Simulation summary

Calculations on CrZr3S8 (space group R-3m) with r2SCAN+rVV10 yield a nearest-neighbour Cr–S distance of 2.43 Å and a nearest-neighbour Zr–S distance of 2.55 Å.
With DFT-HSE06, we obtain for Na$_{3}$Th$_{2}$NpN$_{6}$ (space group C2/m) a calculated bandgap of 2.11 eV.
With r2SCAN+rVV10, we obtain for KBi (space group P2$_{1}$/c) an electron effective mass of 0.67 m_0.
Calculations on Mg$_{3}$PdAg$_{2}$ (space group P-3m1) with DFT-r2SCAN yield a K$_{0}$ of 80 GPa.